Simulation summary

crystal  space group  case  theory  remark  result
Ag10Si3S11  P-1  vacancy on the S sublattice, site 2i at 0.28 0.16 0.61, in the growth that favours it most  r2SCAN with HSE06 band edges  further charges may be stable  midgap formation energy 1.68 eV
PdSeO4 (palladium(II) selenate)  C2/c  Cl incorporated on the O sublattice, site 8f at 0.02 0.23 0.08  HSE06 hybrid DFT  -  trap level Et − Ev (+/0) 0.26 eV; trap depth Ec − Et (+/0) 3.04 eV; trap level Et − Ev (0/−) 1.51 eV; trap depth Ec − Et (0/−) 1.79 eV
Sc3In3ZrSe8  R-3m  F on Se's site, site 6c at 0 0 0.23  r2SCAN+rVV10 with HSE06 band edges  -  trap level Et − Ev (+/0) 0.28 eV; trap depth Ec − Et (+/0) 0.01 eV
Co2ErB2(101) slab  I4/mmm  terminated by B over Co  r2SCAN meta-GGA  -  surface energy γ 2.78 J/m^2
spinel magnesium thioindate  -  Co incorporated on the Mg sublattice  r2SCAN with HSE06 band edges  -  trap level Et − Ev (2+/+) 0.39 eV; trap depth Ec − Et (2+/+) 2.36 eV; trap level Et − Ev (+/0) 0.63 eV; trap depth Ec − Et (+/0) 2.12 eV; trap level Et − Ev (0/−) 2.42 eV; trap depth Ec − Et (0/−) 0.33 eV
D019 yttrium trialuminide(10-11) slab  P6_3/mmc  terminated by 2 Al over Y  r2SCAN meta-GGA  -  surface energy γ 1.38 J/m^2
CaP (calcium monophosphide)  P-62m  S incorporated on the P sublattice, site 4h at 1/3 2/3 0.2  HSE06 hybrid DFT  further charges may be stable  trap level Et − Ev (+/0) 0.03 eV; trap depth Ec − Et (+/0) 0.98 eV; trap level Et − Ev (0/−) 0.10 eV; trap depth Ec − Et (0/−) 0.91 eV
AlN (aluminium nitride)  -  Ge–Y defect pair (Ge_{Al}–Y_{Al})  HSE06 hybrid DFT  the host may rearrange around Ge_Al–Y_Al(-2); some electrons of Ge_Al–Y_Al(-2) may be the host's own; a lower state of Ge_Al–Y_Al(-2) may be missing  pairing energy (> 0 is attractive) for Ge_{Al} (q = -1) + Y_{Al} (q = 0) + e⁻ -> (Ge_{Al}–Y_{Al}) (q = -2) 0.41 eV
rock-salt TiC  Fm-3m  dilute Cu solute  r2SCAN meta-GGA  it replaces C; with a chemical potential of -0.93 eV for the replaced atom  enthalpy of dissolution of the solute from its elemental form 2.46 eV
ZnSnxGe1−xAs2 (x = 0.375)  I-42d  substitutionally disordered alloy  HSE06 hybrid DFT  -  calculated bandgap energy 0.93 eV
beta-gallium sesquioxide  C2/m  Na in an interstitial position  r2SCAN with HSE06 band edges  -  trap depth Ec − Et (+/0) 0.03 eV
BaGeSi3O9  P-6c2  vacancy on the O sublattice, site 6k at 0.41 0.26 0.25, in the growth that favours it most  r2SCAN with HSE06 band edges  further charges may be stable  midgap formation energy 3.14 eV